clean (110) surface of molybdenum, C atom (bonded to 2 H, C and Ru, and to 3 Mo of the surface) of intact adsorbed (2,4-dimethylpentadienyl)(ethylcyclopentadienyl)ruthenium, coverage 0.89 per nm² by PBEsol ΔSCF on r²SCAN+rVV10 geometries (remark: its lab check passed, but had no case like this; partly dissociated, with a bond stretched by over 18%) → core-level C 1s binding energy (from the Fermi level, calibrated to one measured line) 285.07 eV
amorphous Al2O3 with 7.2 OH per nm², C atom (in a molecule with no bond to the surface; bonded to H, C and S; one of 2 alike) of intact adsorbed thiophene, coverage 0.90 per nm² by r²SCAN ΔSCF on r²SCAN+rVV10 geometries (remark: its lab check passed, but had no case like this; one small patch, and a learned potential made the glass; the surface is metastable, as it has a lower form; a bond of the surface opens) → core-level C 1s binding energy (from the vacuum level of the adsorbate-free surface, calibrated to one measured line) 289.88 eV
hydroxylated monoclinic ZrO2(-111), with 4.5 bridging OH per nm², C atom (in C11H24HfN3; bonded to H, 2 C and Hf; one of 5 alike) of reacted HfCp(NMe2)3 (turned into C11H24HfN3 (with H from the slab, on O)), coverage 0.75 per nm² by PBEsol ΔSCF on r²SCAN+rVV10 geometries (remark: its lab check passed, but had no case like this; other products may be lower) → core-level C 1s binding energy (from the vacuum level of the adsorbate-free surface, calibrated to one measured line) 289.77 eV
α-cristobalite SiO2 (101) with silanol number αOH = 4.9 nm⁻² (single silanols), C atom (in a molecule with no bond to the surface; bonded to 3 H and C; one of 2 alike) of intact adsorbed acetylacetone (enol), coverage 0.61 per nm² by r²SCAN ΔSCF on r²SCAN+rVV10 geometries (remark: its lab check passed, but had no case like this) → core-level C 1s binding energy (from the vacuum level of the adsorbate-free surface, calibrated to one measured line) 290.86 eV
Ru(0001), with a quarter layer of O in hcp hollows (2×2), C atom (bonded to H and 2 C) of intact adsorbed acetylacetone (enol), coverage 0.99 per nm² by PBEsol ΔSCF on r²SCAN+rVV10 geometries (remark: its lab check passed, but had no case like this) → core-level C 1s binding energy (from the Fermi level, calibrated to one measured line) 284.33 eV
clean (111) surface of iridium, C atom (in C2H5Zn; bonded to 3 H and C) of reacted ZnEt2 (split into C2H5Zn (on Ir) and C2H5 (on Ir)), coverage 0.98 per nm² by PBEsol ΔSCF on r²SCAN+rVV10 geometries (remark: its lab check passed, but had no case like this; other products may be lower) → core-level C 1s binding energy (from the Fermi level, calibrated to one measured line) 283.73 eV
β-Si3N4(0001) surface with 6.0 NH2 and 6.0 NH groups per nm², C atom (in C9H17HfN2; bonded to 3 H and N; one of 4 alike) of the adsorbed product of the step N-H* + HfCp(NMe2)3 → N-Hf(C5H5)(NMe2)2* + HNMe2, coverage 0.67 per nm² by PBEsol ΔSCF on r²SCAN+rVV10 geometries (remark: its lab check passed, but had no case like this; the product may have lower forms) → core-level C 1s binding energy (from the vacuum level of the adsorbate-free surface, calibrated to one measured line) 289.75 eV
bare a-InGaZnO4, C atom (in C4H10Al; bonded to 3 H and C; C-C 1.53 Å) of reacted AlEt3 (split into C4H10Al (on O) and C2H5 (on Ga)), coverage 0.86 per nm² by PBEsol ΔSCF on r²SCAN+rVV10 geometries (remark: its lab check passed, but had no case like this; one small patch, and a learned potential made the glass; other products may be lower) → core-level C 1s binding energy (from the vacuum level of the adsorbate-free surface, calibrated to one measured line) 289.58 eV
bare (100)-oriented silicon surface with asymmetric dimers in a primitive (2×2) pattern, C atom (bonded to 3 H and C; one of 2 alike) of intact adsorbed HNEt2, coverage 0.85 per nm² by HSE06 ΔSCF on r²SCAN+rVV10 geometries → core-level C 1s binding energy (from the vacuum level of the adsorbate-free surface, calibrated to one measured line) 290.65 eV
bare NiAl(110), C atom (in C2H5; bonded to 3 H and C) of reacted GaEt3 (split into C4H10Ga (on Al and Ni) and C2H5 (on Al and Ni)), coverage 1.08 per nm² by RPBE ΔSCF on r²SCAN+rVV10 geometries (remark: its lab check passed, but had no case like this; other products may be lower) → core-level C 1s binding energy (from the Fermi level, calibrated to one measured line) 284.66 eV
bare diamond(100), with symmetric dimers (2×1), surface C atom (bonded to 4 C; 1.5 Å below the surface's top heavy atom; one of 8 alike) by HSE06 ΔSCF on r²SCAN+rVV10 geometries → core-level C 1s binding energy (from the vacuum level, calibrated to one measured line) 291.31 eV
TiN(100) (clean surface), C atom (bonded to 3 H and C; 4.3 Å above the adsorbate-free surface's top heavy atom) of intact adsorbed tBuCOOH, coverage 0.86 per nm² by RPBE ΔSCF on r²SCAN+rVV10 geometries (remark: its lab check passed, but had no case like this; at best metastable, as a reacted form is lower; the hole is probably overscreened in this small cell; a charge-transfer final state, so the main line may lie higher) → core-level C 1s binding energy (from the Fermi level, calibrated to one measured line) 285.96 eV